Computed values

Calculations on the ligand transfer F* + SiHCl(CH3)2 → Cl* + SiHF(CH3)2, which hands Cl to a top Al atom (originally bonded to 5 F) on non-crystalline AlF3 (1.39 nm² surface cell) with ωB97M-V//r²SCAN+rVV10 (remark: not checked against measurements; one site of one small amorphous model) yield an energy of the most strongly bound state found (relative to the separated reactants) of -1.56 eV and a reaction energy (from the most strongly bound state found to the separated products) of 1.48 eV.

Calculations on the ligand transfer F* + SiHCl(CH3)2 → Cl* + SiHF(CH3)2, which hands Cl to a top Ga atom (originally bonded to 3 N and 3 F) on GaN(0001) with 75 % F coverage relative to top-layer Ga (1.40 nm² surface cell) with rev-vdW-DF2//r²SCAN+rVV10 (remark: not checked against measurements; the polar slab has an unscreened field) yield an energy of the most strongly bound state found (relative to the separated reactants) of -1.85 eV.

Calculations on the ligand transfer F* + SiCl(CH3)3 → Cl* + SiF(CH3)3, which hands Cl to a top In atom (originally bonded to 6 F) on InF3(01-12) facet (1.17 nm² surface cell) with rev-vdW-DF2//r²SCAN+rVV10 (remark: not checked against measurements) yield an energy of the most strongly bound state found (relative to the separated reactants) of -1.25 eV and a reaction energy (from the most strongly bound state found to the separated products) of 0.54 eV.

Calculations on the ligand transfer F* + Sn(acac)2 → acac* + SnF(acac), which hands acac to a top Hf atom (originally bonded to 6 F) on non-crystalline HfOF2 (1.39 nm² surface cell) with HSE06-D3(BJ)//r²SCAN+rVV10 (remark: not checked against measurements; one site of one small amorphous model) yield an energy of the most strongly bound state found (relative to the separated reactants) of -3.03 eV and a reaction energy (from the most strongly bound state found to the separated products) of 2.14 eV.

With r²SCAN+rVV10, we obtain for the ligand transfer F* + CH3COCl → Cl* + CH3COF, which hands Cl to a top Zn atom (originally bonded to 4 F and 1 O) on fluorinated wurtzite ZnO (10-10) surface with an F coverage of 11.9 nm⁻² (1.34 nm² surface cell) (remark: not checked against measurements; the surface is metastable, as it has a lower form) an energy of the most strongly bound state found (relative to the separated reactants) of -1.51 eV and a reaction energy (from the most strongly bound state found to the separated products) of 0.80 eV.

With ωB97M-V//r²SCAN+rVV10, we obtain for the ligand transfer F* + Al(C2H5)3 → C2H5* + AlF(C2H5)2, which hands C2H5 to a top Al atom (originally bonded to 2 O and 2 F) on amorphous Al2O3 with 7.2 F/nm² (1.11 nm² surface cell) (remark: not checked against measurements; one patch of a glass that a learned potential made; the surface is metastable, as it has a lower form) an energy of the most strongly bound state found (relative to the separated reactants) of -2.15 eV and a reaction energy (from the most strongly bound state found to the separated products) of 1.82 eV.